First-principles data

1. Ti2Mo2SSe7 (P3m1): vdW-DF2 average DOS within approximately ±0.4 eV of the Fermi level 0.315 states/eV per atom